ThK₂I₂Br₄ (C2/m)
functional: rVV10
remark: doubtful: the cell and its end members may not have kept one structure
K₂ThI₆–K₂ThBr₆ mixing energy (P3̄1m endmembers as reference): 0.873 meV per atom